Simulation summary

| Compound | Space group | Case | Functional | Remark | Result |
|---|---|---|---|---|---|
| zinc-blende aluminum phosphide | No. 216 | Fe dopant on an Al site, neutral defect with 5 unpaired electrons | HSE06 (partly with r2SCAN force constants) + T-matrix and Boltzmann transport | the same calculation in r2SCAN missed its lab check; leaves out scattering by the defect's spin or reorientation | lattice thermal conductivity at 300 K (1e17 defects/cm³) 105 W/(m K); lattice thermal conductivity at 300 K (1e18 defects/cm³) 104 W/(m K); lattice thermal conductivity at 300 K (1e19 defects/cm³) 96.4 W/(m K); lattice thermal conductivity at 300 K (1e20 defects/cm³) 63.7 W/(m K); lattice thermal conductivity at 300 K (1e21 defects/cm³) 26.5 W/(m K) |
| w-aluminum nitride | - | Ni dopant on an Al site, charge state -1, 2 unpaired electrons, free-carrier scattering neglected, defect concentration 1 × 10²⁰ cm⁻³ | PBEsol (partly with r2SCAN force constants) + T-matrix and Boltzmann transport | the same calculation in r2SCAN missed its lab check on dopants that give free carriers; the defect's scattering is probably a little low; leaves out scattering by the defect's spin or reorientation; from a small supercell, whose images affect the defect strongly; sensitive to a small gap between the defect's levels | lattice thermal conductivity at 300 K (perpendicular to c) 120 W/(m K); lattice thermal conductivity at 300 K (along c) 125 W/(m K) |
| corundum-type gallium oxide | - | B dopant on a Ga site, q = +4, B relaxed off-site, no electron–phonon scattering, defect density 1e20 cm⁻³, isotropic average | PBEsol (partly with r2SCAN force constants) + T-matrix and Boltzmann transport | the same calculation in r2SCAN missed its lab check on dopants that give free carriers; rough, as an atom is too loosely held to be harmonic | lattice thermal conductivity at 300 K (with only the defect's mass change) 14.8 W/(m K) |
| 4H-silicon carbide | - | Al in an interstitial position, polytype 4H, defect charge +1, excl. free-carrier scattering, directional avg. | PBEsol (partly with r2SCAN force constants) + T-matrix and Boltzmann transport | the same calculation in r2SCAN missed its lab check on dopants that give free carriers; the defect's scattering is probably a little low; from a small supercell, whose images affect the defect strongly | lattice thermal conductivity at 300 K (1e17 defects/cm³) 424 W/(m K); lattice thermal conductivity at 300 K (1e18 defects/cm³) 409 W/(m K); lattice thermal conductivity at 300 K (1e19 defects/cm³) 328 W/(m K); lattice thermal conductivity at 300 K (1e20 defects/cm³) 176 W/(m K) |
| zinc-blende ZnSe | No. 216 | In dopant on a Zn site, 1×10²⁰ cm⁻³ of defects in the +1 charge state, neglecting phonon-carrier scattering | PBEsol (partly with r2SCAN force constants) + T-matrix and Boltzmann transport | the same calculation in r2SCAN missed its lab check on dopants that give free carriers; the defect's scattering is probably a little low | lattice thermal conductivity at 300 K (with only the defect's force-constant change) 17.3 W/(m K) |
| wurtzite ZnO | P63mc | Ba on Zn's site, neutral, 1e20 defects/cm³ | HSE06 (partly with r2SCAN force constants) + T-matrix and Boltzmann transport | the same calculation in r2SCAN missed its lab check; may not be converged in the phonon mesh | lattice thermal conductivity at 300 K (perpendicular to c) 27.4 W/(m K); lattice thermal conductivity at 300 K (along c) 29.7 W/(m K) |
| bixbyite In2O3 | Ia-3 | Zn on In's site, C2-symmetric In site, charge +3, 2 unpaired electrons, no free-carrier scattering, 1e20 defects/cm³ | r2SCAN + T-matrix and Boltzmann transport | this method missed its lab check on dopants that give free carriers; leaves out scattering by the defect's spin or reorientation; rough, as an atom is too loosely held to be harmonic; sensitive to a small gap between the defect's levels | lattice thermal conductivity at 300 K (with only the defect's mass change) 13.2 W/(m K) |
| ZB gallium arsenide | - | Cl in an interstitial position, 1×10²⁰ cm⁻³ of defects in the +1 charge state, neglecting phonon-carrier scattering | r2SCAN + T-matrix and Boltzmann transport | this method missed its lab check on dopants that give free carriers; the defect's scattering is probably a little low; rough, as an atom is too loosely held to be harmonic | lattice thermal conductivity at 300 K (with only the defect's force-constant change, as if it had no mass) 24.8 W/(m K) |
| rutile SnO2 | P42/mnm | Mn on Sn's site, neutral, 3 unpaired electrons, 1e20 defects/cm³, averaged over directions | HSE06 (partly with r2SCAN force constants) + T-matrix and Boltzmann transport | the same calculation in r2SCAN missed its lab check; leaves out scattering by the defect's spin or reorientation | lattice thermal conductivity at 300 K (free paths limited by boundaries to 20 nm) 11.1 W/(m K); lattice thermal conductivity at 300 K (free paths limited by boundaries to 100 nm) 20.7 W/(m K); lattice thermal conductivity at 300 K (free paths limited by boundaries to 1000 nm) 32.7 W/(m K) |
| zinc-blende InP | F-43m | interstitial Al, charge +2, 1 unpaired electron, no free-carrier scattering | PBEsol (partly with r2SCAN force constants) + T-matrix and Boltzmann transport | the same calculation in r2SCAN missed its lab check on dopants that give free carriers; the defect's scattering is probably a little low; leaves out scattering by the defect's spin or reorientation | lattice thermal conductivity at 300 K (1e17 defects/cm³) 51.0 W/(m K); lattice thermal conductivity at 300 K (1e18 defects/cm³) 49.8 W/(m K); lattice thermal conductivity at 300 K (1e19 defects/cm³) 41.4 W/(m K); lattice thermal conductivity at 300 K (1e20 defects/cm³) 22.6 W/(m K); lattice thermal conductivity at 300 K (1e21 defects/cm³) 11.4 W/(m K) |
| rhombohedral ZnInGaO4 (indium gallium zinc oxide) | No. 160 | Gd dopant on a Zn site, ordered model, q = +1, n_def = 1×10²⁰ cm⁻³, without phonon-carrier scattering | r2SCAN + T-matrix and Boltzmann transport | this method missed its lab check on dopants that give free carriers; the defect's scattering is probably a little low; the real, disordered material conducts heat much less well | lattice thermal conductivity at 300 K (perpendicular to c) 18.1 W/(m K); lattice thermal conductivity at 300 K (along c) 12.0 W/(m K) |
| β-silicon nitride | - | Hf dopant on a Si site, q = -2, without phonon-carrier scattering, orientational average | HSE06 (partly with r2SCAN force constants) + T-matrix and Boltzmann transport | the same calculation in r2SCAN missed its lab check on dopants that give free carriers; the defect's scattering is probably a little low; rough, as it's largely extrapolated to long waves; this method makes the pure crystal's conductivity far too high | lattice thermal conductivity at 300 K (1e21 defects/cm³) 15.1 W/(m K) |